When AgTlTe (space group Pnma) (+1.6% biaxial strain in the (001) plane) is calculated with r²SCAN+rVV10, the energy relative to the unstrained cell is 1.229 meV/atom and the mean in-plane stress, positive in tension is 0.439 GPa.

We ran PBEsol on KNbO3 (space group P4mm) (-4.5% uniaxial strain along [001]) and found that its energy relative to the unstrained cell is 16.24 meV/atom.

When PbHfO₃ (space group R3m) (-2.25% (0001) biaxial strain, out-of-plane dimension fixed) is calculated with PBEsol, the energy relative to the unstrained cell is 17.71 meV/atom and the mean in-plane stress, positive in tension is -9.173 GPa.

We ran Stillinger-Weber (force field) on Cd₅SSeTe₃ (space group R3m) (under uniaxial strain of -1.6% in the [0001] direction) and found that its energy relative to the unstrained cell is 1.783 meV/atom and its uniaxial stress, positive in tension is -1.157 GPa.

We ran SCAN on hexagonal CrSi₂ ((0001) biaxial strain, ε = -1%) and found that its energy relative to the unstrained cell is 3.029 meV/atom and its mean in-plane stress, positive in tension is -4.727 GPa.

We ran vdW-DF2 on TiPd₂ (space group I4/mmm) (under uniaxial strain of +2% in the [100] direction) (remark: doubtful) and found that its energy relative to the unstrained cell is -1.788 meV/atom.

When LiCaRuGa3 (space group R3m) (+0.75% biaxial strain in the (0001) plane) is calculated with PET-OMAD-S (machine-learned potential), the energy relative to the unstrained cell is 0.744 meV/atom and the mean in-plane stress, positive in tension is 0.925 GPa.

When YSc2InN4 (space group P4mm) (+0.75% biaxial strain in the (001) plane) is calculated with PBEsol, the energy relative to the unstrained cell is 1.389 meV/atom and the mean in-plane stress, positive in tension is 2.528 GPa.

When Mg₄ZnS₃Se₂ (space group R3m) ((0001) biaxial strain, ε = -0.5%) is calculated with PBEsol, the energy relative to the unstrained cell is 0.374 meV/atom and the mean in-plane stress, positive in tension is -0.518 GPa.

We ran SevenNet-0 (machine-learned potential) on CdGa₂O₄ (space group P4̄2m) ((001) biaxial strain, ε = +2.4%) and found that its energy relative to the unstrained cell is 6.180 meV/atom and its mean in-plane stress, positive in tension is 2.757 GPa.

We ran PBEsol on Cs2MgH4 (space group I4/mmm) (-2.4% biaxial strain in the (100) plane) and found that its energy relative to the unstrained cell is 2.744 meV/atom and its mean in-plane stress, positive in tension is -1.037 GPa.

When SiC (space group P-6m2) (-3% uniaxial strain along [0001], other dimensions held) is calculated with LDA, the energy relative to the unstrained cell is 2.368 meV/atom and the uniaxial stress, positive in tension is -1.217 GPa.

We ran PET-OMat-S (machine-learned potential) on BiCuO₄ (space group Cmmm) ((001) biaxial strain, ε = +1%) and found that its energy relative to the unstrained cell is 1.408 meV/atom and its mean in-plane stress, positive in tension is 1.827 GPa.

We ran r2SCAN on Cs₂AgBiCl₆ double perovskite ((001) biaxial strain, ε = -2.4%) and found that its energy relative to the unstrained cell is 6.524 meV/atom and its mean in-plane stress, positive in tension is -1.495 GPa.

We ran optPBE-vdW on InGa₃P₃Sb (space group P3m1) ((112̄0) biaxial strain, ε = -1.6%) and found that its energy relative to the unstrained cell is 5.060 meV/atom and its mean in-plane stress, positive in tension is -2.043 GPa.

When AgHg₂BSe₄ (space group I4̄) ((001) biaxial strain, ε = -0.8%) is calculated with PBEsol, the energy relative to the unstrained cell is 0.549 meV/atom and the mean in-plane stress, positive in tension is -0.473 GPa.